Calculated properties

HCN* → CH* + N* on Rh(111) already carrying 2.0 × 10¹⁴ CN/cm² (1.01 nm² cell) was studied in harmonic transition-state theory on RPBE//rev-vdW-DF2 (remark: any barrier to entering the layer is left out), where its log10 of the reaction probability per collision from the gas (300 °C, if the layer doesn't block it) equals -5.4.

the reaction Ni(acac)2* → Ni(acac)* + acac* on Al/Ni-terminated NiAl(110) precovered with 12.2 Al per nm² (1.64 nm² cell, acac: acetylacetonate) was studied in harmonic transition-state theory on r2SCAN+rVV10//rev-vdW-DF2 (remark: the same calculation in rev-vdW-DF2 missed its lab check on clean surfaces' barriers; the barrier may be far too high, as the path may not begin at the reactant's lowest pose; the saddle has no imaginary mode on a rigid slab; the saddle is mainly another motion than the bond's breaking; may be too fast, as any rise to the separated fragments isn't counted), where its log10 of the reaction probability per collision from the gas (300 °C) equals 0.0.

the reaction Ru(EtCp)2* → Ru(cyclo[C(CHCH3)CHCHCHCH])(EtCp)* + H* on Ru(0001) precovered with 0.6 (EtCp) per nm² (1.59 nm² cell) was studied in harmonic transition-state theory on r2SCAN+rVV10//rev-vdW-DF2 (remark: the same calculation in rev-vdW-DF2 missed its lab check on clean surfaces' barriers; any barrier to entering the layer is left out; may be too fast, as any rise to the separated fragments isn't counted), where its log10 of the reaction probability per collision from the gas (300 °C, if the layer doesn't block it) equals 0.0.

Within harmonic transition-state theory on RPBE//rev-vdW-DF2, the reaction NbH3Cp2* → NbH2Cp2* + H* on Si-terminated NbSi2(10-12) precovered with 4.9 I per nm² (2.05 nm² cell) (remark: the barrier may be far too high, as the path may not begin at the reactant's lowest pose; the layer rearranges into a higher form than its reference, and a lower one may exist; may be too fast, as any rise to the separated fragments isn't counted) is found to have a log10 of the reaction probability per collision from the gas (300 °C, if the layer doesn't block it) of -33.7.

the reaction N2H4* → 2 NH2* on Mo(110) precovered with 10.7 F per nm² (1.12 nm² cell) was studied in harmonic transition-state theory on RPBE//rev-vdW-DF2 (remark: the layer has a lower arrangement that the search missed; any barrier to entering the layer is left out), where its log10 of the reaction probability per collision from the gas (300 °C, if the layer doesn't block it) equals -0.5.

Within harmonic transition-state theory on rev-vdW-DF2, the reaction Ni(iPr-amd)2* → Ni(CH3CH(CH3)NC(CH2)NCH(CH3)CH3)(iPr-amd)* + H* on Ni/Si-terminated NiSi(111) precovered with 2.6 Si per nm² (1.54 nm² cell, iPr-amd: N,N'-diisopropylacetamidinate) (remark: this method missed its lab check on clean surfaces' barriers; may be too fast, as any rise to the separated fragments isn't counted) is found to have a log10 of the reaction probability per collision from the gas (300 °C) of -0.8.

the reaction MoH2Cp2* → MoH2(cyclo[CCHCHCHCH])(Cp)* + H* on Si-terminated tetragonal MoSi2(112) precovered with 15.7 Si per nm² (1.65 nm² cell) was studied in harmonic transition-state theory on optB88-vdW//rev-vdW-DF2 (remark: the same calculation in rev-vdW-DF2 missed its lab check on clean surfaces' barriers; the barrier may be far too high, as the path may not begin at the reactant's lowest pose; the surface itself rearranges; the layer rearranges into a lower form than its reference; the search may have missed a lower arrangement of the layer; the layer is metastable; may be too fast, as any rise to the separated fragments isn't counted), where its log10 of the reaction probability per collision from the gas (300 °C) equals -4.2.

Within harmonic transition-state theory on r2SCAN+rVV10//rev-vdW-DF2, the reaction Cu(acac)2* → Cu(acac)* + acac* on Al-terminated θ-CuAl2(001) precovered with 5.5 C2H5 per nm² (1.83 nm² cell, acac: acetylacetonate) (remark: the same calculation in rev-vdW-DF2 missed its lab check on clean surfaces' barriers; the surface itself rearranges; the layer rearranges into a higher form than its reference, and a lower one may exist; getting through the layer probably has a higher barrier; may be too fast, as any rise to the separated fragments isn't counted) is found to have a log10 of the reaction probability per collision from the gas (300 °C, if the layer doesn't block it) of -3.5.

the reaction Ir(MeCp)(cod)* → Ir(cyclo[CCH2CH2CHCHCH2CH2CH])(MeCp)* + H* on Ir(111) precovered with 5.6 NH per nm² (1.61 nm² cell, cod: 1,5-cyclooctadiene) was studied in harmonic transition-state theory on optB88-vdW//rev-vdW-DF2 (remark: the same calculation in rev-vdW-DF2 missed its lab check on clean surfaces' barriers; the layer has a lower arrangement that the search missed; the search may have missed a lower arrangement of the layer; any barrier to entering the layer is left out; may be too fast, as any rise to the separated fragments isn't counted), where its log10 of the reaction probability per collision from the gas (300 °C, if the layer doesn't block it) equals -3.5.

Within harmonic transition-state theory on RPBE//rev-vdW-DF2, the reaction CH4* → CH3* + H* on Al-terminated RuAl(100) precovered with 5.6 CH3 per nm² (1.07 nm² cell) is found to have a log10 of the reaction probability per collision from the gas (300 °C, if the layer doesn't block it) of -19.4.

the reaction Si3H8* → SiH3SiHSiH3* + H* on Ru/Si-terminated CsCl-type RuSi(110) precovered with 1.2 dmbd per nm² (1.7 nm² cell, dmbd: 2,3-dimethylbutadiene) was studied in harmonic transition-state theory on optB88-vdW//rev-vdW-DF2 (remark: the same calculation in rev-vdW-DF2 missed its lab check on clean surfaces' barriers; the surface itself rearranges), where its log10 of the reaction probability per collision from the gas (300 °C, if the layer doesn't block it) equals 0.0.